Simulation summary

According to DFT (r2SCAN), a (111) slab of B6AsP5 (space group C222) (remark: may be polar) has an E_surf of 2.28 J/m².
According to r2SCAN+U, LaMn3Ti4O12 (lanthanum manganese titanium oxide) (space group Im-3) has a bulk modulus K of 208 GPa.
According to r2SCAN+D4, TiSeS (space group P-3m1) has an atomic volume of 21.0 Å³ per atom.
At the r2SCAN+D4 level, PaPo2 (space group P-3m1) shows a modulus of rigidity (G) of 10 GPa and an E of 27 GPa.
At the DFT (r2SCAN) level, a (110) slab of VNb3Ta2Cu7O18 (space group C2/m) shows an E_surf of 0.60 J/m².
At the DFT (PBEsol) level, Th6Zr21C26 (thorium zirconium carbide) (space group Fm-3m) shows a ΔH_f of -0.69 eV atom⁻¹.
At the r2SCAN+rVV10 level, a (110) slab of TiTeO5 (space group P21/c) (remark: about 0.7 eV less on a face of like energy) shows a semilocal IP of 9.20 eV and a depth of the conduction band minimum below the vacuum level in semilocal DFT of 6.70 eV.
According to HSE06+D3, carbon (space group Immm) has a calculated direct band gap of 1.57 eV, a theoretical density of 1.94 g/cm³ and an energy relative to competing phases of 428 meV/atom. When it is measured, the density is 2.25 g/cm³ (3D-polymerized body-centred orthorhombic, phase C, polycrystal, quenched from 13 GPa, 670 K, direct density measurement). When C (diamond, Fd-3m) is measured, the smallest direct gap is 7.3 eV.
At the DFT (r2SCAN) level, a (110) slab of Heusler AlTiCu2 shows an E_surf of 1.96 J/m².
According to DFT (PBEsol), CoGaAs (cobalt gallium arsenide) (space group R-3m) has a bulk modulus K of 136 GPa.
According to HSEsol, In8Ga3AlAs12 (indium gallium aluminum arsenide) (space group I-4) has a calculated E_g of 0.80 eV.
At the DFT (r2SCAN) level, terbium sesquioxide (space group C2/m) shows a ΔH_f of -3.85 eV atom⁻¹. As measured, Tb2O3 (cubic, Ia-3) has a formation enthalpy of -1865.2 kJ/mol (298 K).
According to r2SCAN+rVV10, a (21-30) slab of V2Nb3Ge3C (space group P63/mcm) has an E_surf of 2.36 J/m².
At the hybrid DFT (HSE06) level, ordered Mg0.75Zn0.25O (space group I4/mmm) (remark: or more) shows a minimum vertical separation between the two lowest conduction bands near the CBM (HSE06) of 3 eV.
At the DFT (r2SCAN) level, BePdI4 (beryllium palladium iodide) (space group Ibam) shows a ΔH_f of -0.46 eV atom⁻¹.
According to DFT (r2SCAN), MgPd2Sb (magnesium palladium antimonide) (space group Fm-3m) has a modulus of rigidity (G) of 31 GPa and an E of 85 GPa.
At the DFT (r2SCAN) level, MnCu10BaSb4S13 (space group Fmm2) shows a ΔH_f of -0.46 eV atom⁻¹.
According to DFT (r2SCAN), TiAl5 (space group P4/nmm) has a net magnetic moment μ of 0.00 μ_B/atom.
According to DFT (r2SCAN), ScZr2N4 (scandium zirconium nitride) (space group I-42d) has an atomic volume of 10.9 Å³ per atom.
According to DFT (r2SCAN), Mg6Zn5In2Sb2O18F2 (space group I-4) has a modulus of rigidity (G) of 66 GPa and an E of 171 GPa.
According to DFT (r2SCAN), yttrium diselenide (space group Immm) has a ΔH_f of -1.80 eV atom⁻¹.
At the DFT (PBEsol) level, MgSeO3·3H2O (space group P213) shows a ΔH_f of -1.28 eV atom⁻¹.
At the r2SCANh level, Ta2La9PoO21 (space group C2/m) shows a calculated E_g of 1.89 eV.
According to revTPSS, HfAu8 (space group P-31m) has a net magnetic moment μ of 0.00 μ_B/atom.